Relaxed structures from a DFT study of an O vacancy near the interface of La-doped HfO2/SiO2 on Si(001)

They can include metastable forms and reference structures, such as a clean host or a free molecule. Learned potentials proposed many of the starting structures, and made any amorphous part.

A reaction's end (H6Hf29La4O127Si122), relaxed in r2SCAN:
288
Lattice="10.8885 0 0 0 10.8885 0 -0.2157 0.2866 38.3443" pbc="T T T"
Si 7.351 1.496 0.139
Si 6.418 6.604 0.32
Si 3.564 9.474 0.292
Si 9.246 3.975 0.45
Si 4.292 4.351 0.518
Si 1.649 7.013 0.471
Si 9.948 10.034 0.511
Si 0.679 0.962 0.601
Si 5.528 2.627 1.491
Si 5.318 8.326 1.523
Si 8.008 5.512 1.693
Si -0.01 8.209 1.659
Si 2.499 0.044 1.761
Si 8.246 0.094 1.796
Si 10.751 2.789 1.808
Si 2.778 5.528 1.867
Si 4.028 1.424 2.929
Si 6.719 4.064 3.03
Si 9.433 6.882 2.984
Si 6.722 9.605 2.957
Si 1.306 4.151 3.077
Si 4.081 6.991 3.112
Si 9.435 1.497 3.24
Si 1.253 9.545 3.164
Si 5.352 0.066 4.343
Si 2.688 2.773 4.378
Si 5.395 5.508 4.387
Si 10.793 5.528 4.383
Si 8.075 8.24 4.354
Si 10.807 0.065 4.491
Si 8.04 2.827 4.519
Si 2.658 8.242 4.493
Si 4.002 4.168 5.747
Si 1.324 1.429 5.79
Si 6.67 1.416 5.787
Si 9.452 4.192 5.796
Si 1.263 6.863 5.785
Si 6.76 6.861 5.757
Si 4.026 9.626 5.786
Si 9.411 9.585 5.774
Si 8.06 0.057 7.123
Si 5.331 2.805 7.135
Si 10.815 2.804 7.12
Si 2.63 5.498 7.123
Si 5.378 8.229 7.111
Si 10.793 8.244 7.131
Si 2.667 0.074 7.164
Si 8.104 5.537 7.165
Si 9.429 1.432 8.466
Si 3.989 1.456 8.523
Si 1.275 4.154 8.494
Si 6.715 4.156 8.492
Si 3.999 6.872 8.47
Si 9.454 6.903 8.518
Si 1.278 9.595 8.502
Si 6.717 9.595 8.493
Si 5.377 0.093 9.846
Si 10.813 0.108 9.837
Si 8.047 2.76 9.847
Si 5.35 5.52 9.849
Si 10.821 5.532 9.847
Si 2.601 2.792 9.87
Si 2.64 8.212 9.855
Si 8.076 8.254 9.86
Si 9.444 4.134 11.133
Si 3.975 4.145 11.197
Si 6.716 6.884 11.21
Si 4.012 9.617 11.166
Si 9.432 9.656 11.174
Si 6.679 1.438 11.285
Si 1.252 1.454 11.265
Si 1.297 6.847 11.254
Si 8.076 5.439 12.485
Si 5.364 8.288 12.544
Si 10.796 8.296 12.492
Si 8.107 0.095 12.607
Si 5.235 2.79 12.635
Si 10.744 2.851 12.596
Si 2.648 5.429 12.629
Si 2.681 10.962 12.551
Si 9.457 6.843 13.74
Si 6.67 4.159 13.896
Si 4.025 6.887 13.868
Si 1.277 9.645 13.864
Si 9.4 1.515 14.003
Si 6.736 9.623 13.953
Si 3.872 1.43 14.098
Si 1.263 4.069 14.069
Si 0.284 0.471 15.102
Si 0.19 5.866 15.125
Si 7.91 7.924 15.089
Si 2.455 8.058 15.13
Si 5.61 5.793 15.202
Si 5.583 0.311 15.287
Si 7.737 2.631 15.317
Si 1.948 2.183 15.43
O 1.318 6.967 15.575
O 6.778 6.877 15.659
O 6.667 1.457 15.758
O 8.847 8.393 16.349
H 5.01 5.222 16.434
H 10.767 10.862 16.434
O 10.389 5.467 16.544
O 3.158 8.588 16.505
O 5.01 10.498 16.647
O 8.168 3.44 16.673
O 1.983 2.369 17.097
Si 3.758 9.798 17.385
O 2.586 10.842 17.672
Si 8.86 8.338 17.949
Si 10.454 5.656 18.128
Si 8.091 3.966 18.199
Si 1.877 1.261 18.32
O 7.18 5.302 18.384
O 9.39 9.762 18.443
O 7.377 7.991 18.479
O 0.327 0.838 18.638
O 9.82 7.125 18.56
O 9.574 4.424 18.697
O 1.056 5.656 18.735
O 4.283 9.207 18.794
O 7.492 2.765 19.083
O 5.149 6.751 19.102
Si 6.766 6.653 19.187
Si 10.254 10.701 19.447
O 2.565 1.693 19.709
Si 4.234 7.906 19.771
O 3.237 4.771 19.927
O 5.643 0.987 19.96
Si 2.032 5.833 20.011
O 2.74 7.302 20
Si 6.506 2.298 20.275
O 0.27 9.584 20.261
O 9.288 0.59 20.446
O 5.583 3.635 20.572
O 7.257 6.698 20.73
O 2.815 9.949 20.899
Si 4.238 4.377 21.142
O 5.043 8.505 21.068
O 0.545 3.092 21.231
Hf 4.684 10.646 21.2
O 1.088 5.667 21.348
O 9.508 5.038 21.542
La 9.939 7.435 21.464
Si 1.349 9.813 21.497
O 8.421 9.17 21.632
Hf 2.117 1.98 21.667
O 7.36 2.127 21.652
Si 0.061 4.435 21.936
O 4.861 5.629 21.964
Hf 8.255 0.276 22.106
O 3.381 3.485 22.141
O 0.966 0.324 22.24
Hf 6.753 8.264 22.33
La 7.314 4.644 22.367
O 6.275 10.371 22.438
O 3.836 0.937 22.495
O 1.039 8.595 22.467
O 7.802 6.756 23.16
O 0.048 4.213 23.531
O 9.477 0.567 23.557
O 2.632 6.892 23.726
O 10.23 7.361 23.735
O 1.844 2.034 23.849
Hf 4.443 6.273 23.894
O 5.363 7.988 23.897
H 2.928 4.22 24.075
O 6.039 4.868 24.32
O 7.622 9.063 24.319
Hf 0.378 0.779 24.389
O 5.565 2.144 24.431
Hf 3.729 1.486 24.541
Hf 1.12 7.909 24.487
H 3.245 4.18 24.761
O 4.18 10.475 24.95
Hf 8.674 7.421 24.957
O 1.306 9.993 25.025
Hf 5.957 9.613 25.307
Hf -0.118 4.283 25.499
O 0.801 6.053 25.479
O 9.012 5.419 25.56
O 10.469 2.108 25.729
Hf 6.026 3.492 25.791
O 4.219 5.977 25.88
O 9.916 8.412 26.213
O 2.54 1.081 26.341
O 2.251 7.96 26.312
O 7.757 2.853 26.433
Hf 2.91 9.842 26.578
O 4.845 8.651 26.682
O 6.771 10.774 26.692
O 1.583 4.017 26.792
Hf 2.357 5.964 26.789
O 7.466 7.39 26.796
O 6.379 5.001 27.285
Hf 9.251 1.933 27.442
Hf 5.445 6.812 27.365
O 9.936 4.052 27.527
Hf 8.346 5.405 27.532
O 9.768 10.868 27.773
Hf 3.469 2.043 27.87
Hf 9.082 8.771 27.978
O 4.164 10.874 28.018
O 3.831 5.93 28.309
O 1.127 6.131 28.417
O 1.78 9.646 28.387
Hf 6.275 0.287 28.566
O 9.262 6.784 28.685
O -0.031 2.096 28.793
Hf 0.762 4.02 28.775
O 7.711 1.734 28.991
O 5.148 2.091 29.129
O 7.502 9.55 29.069
O 2.616 3.382 29.154
O 5.831 7.174 29.324
Hf 0.401 11.027 29.276
O 8.082 4.61 29.427
O 10.405 9.106 29.494
O 2.317 0.919 29.605
Hf 1.195 7.718 29.718
O 3.251 8.016 29.817
Hf 3.326 10.039 29.96
Hf 6.766 3.261 30.166
Hf 4.176 6.142 30.25
O 5.341 10.188 30.181
O 5.164 4.41 30.537
O 0.011 4.608 30.628
Hf 6.508 8.575 30.651
Hf 9.142 5.863 30.796
O 2.217 5.791 30.856
O 8.149 7.568 30.925
O -0.112 7.114 31.04
O -0.086 0.527 31.242
La 3.625 2.327 31.201
O 1.523 9.295 31.163
O 6.161 2.002 31.696
O 1.223 2.887 31.772
Si 1.375 4.671 31.797
O 5.136 7.411 31.767
O 7.909 4.276 31.86
O 3.423 10.872 31.871
La 9.784 8.919 32.026
Si 0.085 1.796 32.238
O 9.484 2.362 32.355
O 7.281 9.556 32.484
O 2.985 4.301 32.55
O 9.31 6.56 32.948
Si 8.512 3.411 33.102
O 0.684 5.206 33.149
Hf 2.321 9.697 33.051
Si 6.07 1.966 33.317
Si 4.642 7.428 33.326
O 3.108 7.922 33.347
O 4.846 3.027 33.647
O 0.57 1.334 33.736
O 5.818 0.455 33.838
Si 3.999 4.445 33.803
O 4.811 5.862 33.783
O 7.41 2.583 33.95
Si 10.187 5.617 33.887
O 0.334 9.721 33.872
Si 6.503 9.844 33.887
O 5.503 8.565 34.111
O 9.341 4.258 34.177
O 3.081 10.661 34.617
Si 0.077 11.065 34.792
O 3.257 4.434 35.209
O 7.425 9.855 35.233
O 9.451 0.511 35.265
O 10.57 6.207 35.335
Si 2.644 0.388 36.019
O 2.76 2.006 36.043
O 1.027 10.965 36.1
Si 8.268 10.802 36.242
Si 2.501 3.566 36.327
O 0.952 4.049 36.334
Si 0.112 5.405 36.668
O 7.273 0.97 37.019
O 3.506 10.622 37.24
H 6.834 7.414 37.426
O 9.06 9.947 37.376
O 9.689 4.993 37.501
O 0.983 6.456 37.51
H 0.8 1.8 37.625
O 3.147 3.932 37.742
O 8.024 3.118 38.193
O 5.085 5.755 38.196
O 2.417 8.474 38.234

A reaction's end (H6Hf29La4O127Si122), relaxed in r2SCAN:
288
Lattice="10.8885 0 0 0 10.8885 0 -0.2157 0.2866 38.3443" pbc="T T T"
Si 7.339 1.488 0.14
Si 6.415 6.598 0.318
Si 3.554 9.463 0.287
Si 9.235 3.963 0.452
Si 4.289 4.342 0.505
Si 1.637 7.005 0.463
Si 9.934 10.024 0.506
Si 0.668 0.951 0.596
Si 5.521 2.622 1.49
Si 5.312 8.32 1.519
Si 8.002 5.505 1.693
Si 10.87 8.202 1.655
Si 2.492 0.036 1.756
Si 8.238 0.088 1.795
Si 10.745 2.779 1.805
Si 2.77 5.517 1.853
Si 4.021 1.418 2.926
Si 6.713 4.058 3.03
Si 9.428 6.876 2.983
Si 6.715 9.599 2.956
Si 1.301 4.144 3.071
Si 4.073 6.981 3.102
Si 9.43 1.49 3.239
Si 1.248 9.539 3.159
Si 5.349 0.064 4.34
Si 2.685 2.77 4.375
Si 5.391 5.505 4.383
Si 10.792 5.525 4.379
Si 8.072 8.237 4.351
Si 10.805 0.061 4.488
Si 8.038 2.824 4.517
Si 2.656 8.237 4.487
Si 4 4.166 5.744
Si 1.322 1.427 5.787
Si 6.668 1.415 5.785
Si 9.451 4.191 5.793
Si 1.262 6.861 5.782
Si 6.757 6.86 5.754
Si 4.023 9.623 5.782
Si 9.41 9.583 5.772
Si 8.061 0.059 7.12
Si 5.332 2.807 7.132
Si 10.816 2.806 7.116
Si 2.632 5.5 7.12
Si 5.38 8.231 7.107
Si 10.795 8.245 7.127
Si 2.668 0.075 7.161
Si 8.105 5.539 7.161
Si 9.431 1.435 8.463
Si 3.992 1.458 8.52
Si 1.277 4.157 8.491
Si 6.718 4.159 8.489
Si 4.001 6.875 8.467
Si 9.457 6.905 8.515
Si 1.28 9.597 8.499
Si 6.719 9.598 8.49
Si 5.383 0.099 9.843
Si 10.817 0.114 9.833
Si 8.052 2.767 9.844
Si 5.356 5.526 9.845
Si 10.828 5.537 9.845
Si 2.606 2.798 9.865
Si 2.646 8.218 9.851
Si 8.081 8.26 9.854
Si 9.45 4.141 11.132
Si 3.981 4.152 11.192
Si 6.724 6.891 11.206
Si 4.018 9.624 11.162
Si 9.436 9.663 11.17
Si 6.686 1.446 11.283
Si 1.258 1.462 11.26
Si 1.305 6.854 11.252
Si 8.086 5.45 12.482
Si 5.375 8.298 12.539
Si 10.805 8.307 12.486
Si 2.689 10.974 12.544
Si 8.116 0.106 12.605
Si 5.243 2.802 12.631
Si 10.754 2.86 12.594
Si 2.66 5.439 12.627
Si 9.469 6.855 13.738
Si 6.679 4.173 13.893
Si 4.04 6.899 13.867
Si 1.284 9.659 13.858
Si 9.411 1.525 14.002
Si 6.744 9.634 13.95
Si 3.88 1.442 14.092
Si 1.276 4.079 14.066
Si 0.297 0.485 15.105
Si 0.208 5.879 15.117
Si 7.928 7.944 15.087
Si 2.468 8.076 15.119
Si 5.63 5.812 15.203
Si 5.59 0.325 15.284
Si 7.745 2.643 15.311
Si 1.963 2.196 15.433
O 1.335 6.982 15.567
O 6.803 6.892 15.666
O 6.675 1.47 15.757
O 8.871 8.435 16.342
H 5.034 5.244 16.439
H 10.782 10.872 16.436
O 10.418 5.486 16.544
O 3.161 8.614 16.497
O 5.011 10.523 16.648
O 8.173 3.454 16.67
O 2.011 2.387 17.102
Si 3.763 9.815 17.384
O 2.589 10.855 17.691
Si 8.886 8.368 17.94
Si 10.477 5.677 18.126
Si 8.116 3.978 18.194
Si 1.895 1.286 18.329
O 7.207 5.315 18.403
O 7.399 8.018 18.456
O 9.421 9.778 18.473
O 0.338 0.881 18.643
O 9.835 7.146 18.552
O 9.602 4.434 18.681
O 1.07 5.696 18.757
O 4.29 9.216 18.786
O 7.535 2.774 19.093
O 5.183 6.777 19.112
Si 6.798 6.685 19.175
Si 10.288 10.734 19.462
O 2.581 1.706 19.727
Si 4.268 7.935 19.78
O 3.275 4.793 19.889
O 5.683 0.978 19.978
Si 2.07 5.853 20.018
O 2.778 7.323 20.028
Si 6.546 2.291 20.277
O 0.333 9.633 20.267
O 9.331 0.603 20.486
O 5.607 3.624 20.552
O 7.308 6.747 20.713
O 2.876 9.992 20.949
Si 4.272 4.394 21.106
O 5.092 8.544 21.066
O 0.579 3.091 21.234
Hf 4.735 10.684 21.266
O 9.565 5.087 21.448
O 1.146 5.663 21.368
La 9.992 7.474 21.421
Si 1.4 9.831 21.517
Hf 2.158 1.997 21.689
O 7.398 2.132 21.659
O 8.467 9.19 21.665
Si 0.084 4.445 21.91
O 4.908 5.652 21.912
O 3.393 3.531 22.112
Hf 8.313 0.29 22.158
La 7.384 4.676 22.247
O 1.04 0.325 22.299
Hf 6.79 8.276 22.336
O 1.078 8.574 22.434
O 6.324 10.382 22.486
O 3.919 1.008 22.571
O 7.794 6.746 23.17
O -0.048 4.199 23.499
O 9.569 0.534 23.591
O 2.688 6.877 23.653
O 10.243 7.365 23.714
Hf 4.482 6.259 23.85
O 1.866 2.097 23.876
O 5.376 7.99 23.885
H 2.958 4.201 23.975
O 6.078 4.755 24.195
O 7.643 9.059 24.342
Hf 0.467 0.754 24.442
Hf 1.162 7.844 24.441
Hf 3.714 1.532 24.611
H 3.185 4.284 24.686
Hf 8.701 7.419 24.953
O 1.331 9.887 24.987
O 4.199 10.557 25.017
Hf 5.967 9.628 25.303
O 0.844 5.974 25.404
Hf 10.733 4.241 25.474
O 9.013 5.426 25.571
O 10.479 2.089 25.726
Hf 6.069 3.477 25.681
O 4.237 5.906 25.829
O 7.764 2.705 26.195
O 9.907 8.38 26.247
O 2.252 7.878 26.295
O 2.319 0.955 26.391
O 4.333 2.707 26.365
O 4.837 8.602 26.637
Hf 2.87 9.78 26.566
O 6.765 10.722 26.747
O 1.535 3.96 26.792
Hf 2.355 5.889 26.77
O 7.459 7.369 26.813
O 6.398 4.941 27.205
Hf 5.432 6.772 27.33
Hf 9.197 1.883 27.377
O 9.856 4.005 27.506
Hf 8.344 5.431 27.544
O 9.721 10.831 27.747
Hf 3.295 1.933 27.91
Hf 9.029 8.759 27.982
O 4.116 10.809 28.007
O 3.837 5.845 28.269
O 1.104 6.083 28.381
O 1.72 9.588 28.373
Hf 6.207 0.257 28.594
O 9.268 6.782 28.7
O -0.083 2.054 28.758
Hf 0.694 3.984 28.761
O 7.641 1.76 28.908
O 5.067 2.037 29.135
O 7.475 9.552 29.122
O 2.529 3.345 29.189
Hf 0.349 10.992 29.243
O 5.797 7.146 29.296
O 8.023 4.622 29.423
O 10.351 9.094 29.505
O 2.274 0.868 29.582
Hf 1.14 7.672 29.689
O 3.206 7.957 29.74
Hf 3.267 9.973 29.96
Hf 6.723 3.243 30.15
Hf 4.132 6.107 30.218
O 5.276 10.134 30.191
O 5.128 4.382 30.522
O -0.026 4.575 30.619
Hf 6.468 8.536 30.651
O 2.174 5.777 30.834
Hf 9.105 5.828 30.816
O 8.1 7.521 30.933
O -0.154 7.086 31.037
O -0.089 0.485 31.224
La 3.598 2.283 31.201
O 1.516 9.219 31.154
O 6.143 1.966 31.676
O 5.071 7.382 31.745
O 1.193 2.856 31.77
O 7.885 4.226 31.849
Si 1.35 4.641 31.777
O 3.363 10.839 31.862
La 9.745 8.889 32.017
Si 0.063 1.755 32.225
O 9.451 2.301 32.333
O 2.967 4.282 32.513
O 7.256 9.524 32.479
O 9.276 6.505 32.945
Si 8.493 3.357 33.088
O 0.668 5.18 33.133
Hf 2.283 9.658 33.055
Si 6.045 1.931 33.298
Si 4.606 7.395 33.316
O 3.074 7.887 33.363
O 4.82 2.996 33.618
O 0.542 1.297 33.725
O 5.782 0.421 33.816
Si 3.973 4.415 33.776
O 4.791 5.828 33.765
O 7.384 2.542 33.938
Si 10.17 5.57 33.879
O 0.298 9.687 33.866
Si 6.474 9.813 33.881
O 5.478 8.529 34.093
O 9.338 4.198 34.156
O 3.05 10.632 34.609
Si 0.046 11.034 34.787
O 3.218 4.401 35.172
O 7.387 9.838 35.233
O 9.42 0.483 35.254
O 10.547 6.167 35.323
Si 2.618 0.365 36.012
O 2.733 1.983 36.03
O 1 10.938 36.092
Si 8.238 10.783 36.241
Si 2.486 3.545 36.317
O 0.94 4.033 36.348
Si 0.098 5.39 36.669
O 7.252 0.959 37.017
O 3.487 10.607 37.23
H 6.835 7.407 37.425
O 9.037 9.933 37.373
O 9.675 4.985 37.503
O 0.964 6.458 37.494
H 0.79 1.785 37.619
O 3.167 3.919 37.712
O 8.016 3.106 38.188
O 5.084 5.75 38.19
O 2.407 8.463 38.229

A reaction's end (H6Hf29La4O127Si122), relaxed in r2SCAN:
288
Lattice="10.8885 0 0 0 10.8885 0 -0.2157 0.2866 38.3443" pbc="T T T"
Si 7.338 1.487 0.14
Si 6.414 6.598 0.317
Si 3.553 9.463 0.288
Si 9.234 3.962 0.452
Si 4.288 4.342 0.505
Si 1.635 7.005 0.462
Si 9.933 10.024 0.506
Si 0.668 0.951 0.596
Si 5.52 2.622 1.49
Si 5.311 8.32 1.518
Si 8.001 5.504 1.692
Si 10.869 8.203 1.656
Si 2.491 0.036 1.756
Si 8.237 0.088 1.795
Si 10.745 2.779 1.804
Si 2.769 5.517 1.852
Si 4.02 1.418 2.926
Si 6.712 4.058 3.03
Si 9.427 6.876 2.982
Si 6.714 9.599 2.955
Si 1.3 4.144 3.071
Si 4.073 6.981 3.102
Si 9.429 1.49 3.239
Si 1.247 9.538 3.16
Si 5.348 0.064 4.34
Si 2.684 2.77 4.375
Si 5.39 5.505 4.383
Si 10.791 5.525 4.379
Si 8.071 8.237 4.351
Si 10.804 0.061 4.488
Si 8.037 2.824 4.517
Si 2.655 8.236 4.487
Si 3.999 4.166 5.744
Si 1.321 1.427 5.787
Si 6.667 1.415 5.785
Si 9.45 4.191 5.793
Si 1.261 6.861 5.782
Si 6.756 6.86 5.754
Si 4.022 9.623 5.782
Si 9.409 9.583 5.771
Si 8.06 0.059 7.12
Si 5.332 2.807 7.132
Si 10.815 2.806 7.116
Si 2.631 5.5 7.12
Si 5.379 8.231 7.107
Si 10.794 8.245 7.127
Si 2.668 0.075 7.16
Si 8.104 5.539 7.161
Si 9.43 1.435 8.463
Si 3.991 1.458 8.52
Si 1.276 4.157 8.491
Si 6.717 4.159 8.489
Si 4 6.875 8.467
Si 9.456 6.905 8.515
Si 1.279 9.597 8.499
Si 6.718 9.598 8.49
Si 5.382 0.1 9.843
Si 10.817 0.114 9.832
Si 8.051 2.767 9.844
Si 5.355 5.527 9.845
Si 10.827 5.538 9.845
Si 2.605 2.798 9.865
Si 2.645 8.218 9.851
Si 8.081 8.26 9.854
Si 9.45 4.141 11.132
Si 3.981 4.153 11.191
Si 6.723 6.891 11.206
Si 4.018 9.624 11.162
Si 9.436 9.664 11.17
Si 6.685 1.446 11.283
Si 1.257 1.462 11.26
Si 1.304 6.855 11.252
Si 8.085 5.451 12.481
Si 5.374 8.299 12.539
Si 10.804 8.308 12.486
Si 2.688 10.974 12.544
Si 8.115 0.106 12.604
Si 5.243 2.802 12.63
Si 10.753 2.86 12.594
Si 2.66 5.439 12.627
Si 9.468 6.855 13.738
Si 6.678 4.173 13.893
Si 4.04 6.9 13.867
Si 6.743 9.635 13.95
Si 1.284 9.66 13.858
Si 9.41 1.526 14.002
Si 3.88 1.442 14.092
Si 1.276 4.079 14.066
Si 0.297 0.486 15.104
Si 0.207 5.879 15.117
Si 7.928 7.945 15.087
Si 2.467 8.076 15.12
Si 5.63 5.813 15.203
Si 5.59 0.325 15.284
Si 7.745 2.643 15.31
Si 1.963 2.197 15.433
O 1.334 6.982 15.567
O 6.803 6.893 15.665
O 6.675 1.47 15.757
O 8.87 8.436 16.341
H 5.033 5.245 16.439
H 10.782 10.874 16.436
O 10.418 5.485 16.544
O 3.16 8.614 16.497
O 5.012 10.521 16.648
O 8.173 3.455 16.669
O 2.01 2.388 17.102
Si 3.763 9.816 17.384
O 2.591 10.857 17.689
Si 8.885 8.369 17.94
Si 10.476 5.677 18.126
Si 8.115 3.978 18.193
Si 1.895 1.286 18.329
O 7.206 5.316 18.401
O 7.398 8.019 18.455
O 9.421 9.778 18.472
O 0.338 0.88 18.642
O 9.835 7.146 18.551
O 9.6 4.435 18.681
O 1.069 5.696 18.757
O 4.29 9.216 18.786
O 7.533 2.774 19.091
O 5.182 6.777 19.112
Si 6.797 6.685 19.174
Si 10.287 10.734 19.462
O 2.58 1.707 19.727
Si 4.268 7.936 19.78
O 3.275 4.793 19.889
O 5.681 0.979 19.977
Si 2.07 5.853 20.018
O 2.777 7.324 20.027
Si 6.545 2.292 20.276
O 0.332 9.632 20.267
O 9.332 0.603 20.486
O 5.607 3.625 20.551
O 7.308 6.747 20.713
O 2.875 9.992 20.949
Si 4.271 4.394 21.106
O 5.091 8.545 21.066
O 0.579 3.091 21.234
Hf 4.735 10.685 21.266
O 9.565 5.086 21.448
O 1.146 5.663 21.368
La 9.992 7.474 21.422
Si 1.399 9.83 21.517
Hf 2.158 1.996 21.689
O 7.398 2.133 21.658
O 8.467 9.19 21.665
Si 0.083 4.445 21.91
O 4.907 5.652 21.912
O 3.393 3.53 22.111
Hf 8.313 0.291 22.157
La 7.384 4.677 22.246
O 1.039 0.325 22.299
Hf 6.79 8.277 22.336
O 1.079 8.574 22.434
O 6.324 10.383 22.484
O 3.918 1.008 22.572
O 7.795 6.747 23.169
O -0.048 4.199 23.5
O 9.568 0.535 23.591
O 2.688 6.876 23.654
O 10.243 7.366 23.715
Hf 4.482 6.259 23.85
O 1.866 2.097 23.876
O 5.376 7.99 23.885
H 2.972 4.193 23.971
O 6.08 4.757 24.195
O 7.643 9.06 24.341
Hf 0.466 0.754 24.442
Hf 1.162 7.844 24.441
Hf 3.713 1.532 24.611
H 3.192 4.282 24.683
Hf 8.7 7.42 24.953
O 1.331 9.888 24.987
O 4.199 10.557 25.018
Hf 5.967 9.628 25.303
O 0.844 5.974 25.405
Hf 10.733 4.241 25.474
O 9.013 5.426 25.571
O 10.479 2.089 25.727
Hf 6.069 3.477 25.68
O 4.236 5.906 25.83
O 7.763 2.705 26.195
O 9.907 8.38 26.248
O 2.251 7.878 26.295
O 2.319 0.955 26.391
O 4.333 2.707 26.365
O 4.836 8.602 26.637
Hf 2.87 9.78 26.566
O 6.765 10.722 26.747
O 1.535 3.96 26.792
Hf 2.355 5.89 26.77
O 7.458 7.37 26.813
O 6.398 4.942 27.205
Hf 5.432 6.773 27.33
Hf 9.196 1.883 27.377
O 9.855 4.006 27.507
Hf 8.343 5.432 27.544
O 9.72 10.832 27.747
Hf 3.295 1.934 27.91
Hf 9.028 8.76 27.982
O 4.116 10.809 28.007
O 3.837 5.845 28.27
O 1.104 6.083 28.381
O 1.719 9.588 28.373
Hf 6.207 0.258 28.595
O 9.268 6.783 28.7
O -0.083 2.054 28.758
Hf 0.694 3.984 28.761
O 7.64 1.761 28.909
O 5.067 2.038 29.135
O 7.475 9.553 29.122
O 2.529 3.345 29.189
Hf 0.349 10.992 29.243
O 5.796 7.147 29.297
O 8.023 4.623 29.423
O 10.351 9.095 29.505
O 2.274 0.868 29.582
Hf 1.139 7.673 29.689
O 3.205 7.958 29.739
Hf 3.267 9.973 29.961
Hf 6.723 3.244 30.15
Hf 4.132 6.108 30.218
O 5.276 10.135 30.191
O 5.128 4.382 30.523
O -0.026 4.575 30.619
Hf 6.468 8.537 30.651
O 2.174 5.776 30.835
Hf 9.105 5.828 30.816
O 8.1 7.522 30.933
O -0.154 7.086 31.037
O -0.089 0.485 31.224
La 3.597 2.283 31.202
O 1.516 9.219 31.155
O 6.144 1.966 31.676
O 5.07 7.383 31.745
O 1.192 2.857 31.771
O 7.885 4.226 31.849
Si 1.35 4.642 31.778
O 3.362 10.839 31.862
La 9.745 8.89 32.017
Si 0.062 1.755 32.225
O 9.45 2.3 32.331
O 2.967 4.281 32.516
O 7.256 9.525 32.48
O 9.276 6.505 32.945
Si 8.494 3.357 33.087
O 0.669 5.183 33.133
Hf 2.282 9.658 33.056
Si 6.045 1.931 33.299
Si 4.605 7.395 33.316
O 3.073 7.887 33.363
O 4.821 2.996 33.618
O 0.541 1.298 33.725
O 5.782 0.422 33.817
Si 3.973 4.416 33.777
O 4.792 5.829 33.764
O 7.385 2.542 33.938
Si 10.17 5.57 33.879
O 0.297 9.688 33.866
Si 6.474 9.814 33.881
O 5.477 8.53 34.093
O 9.34 4.197 34.154
O 3.05 10.631 34.61
Si 0.046 11.035 34.788
O 3.222 4.403 35.175
O 7.386 9.838 35.233
O 9.419 0.483 35.254
O 10.546 6.168 35.323
Si 2.617 0.365 36.012
O 2.733 1.983 36.028
O 0.999 10.939 36.092
Si 8.237 10.783 36.241
Si 2.487 3.545 36.317
O 0.941 4.034 36.344
Si 0.097 5.39 36.669
O 7.251 0.958 37.017
O 3.486 10.608 37.231
H 6.833 7.406 37.424
O 9.036 9.933 37.374
O 9.675 4.982 37.502
O 0.963 6.458 37.493
H 0.792 1.786 37.619
O 3.164 3.917 37.714
O 8.015 3.106 38.188
O 5.082 5.749 38.189
O 2.406 8.463 38.229
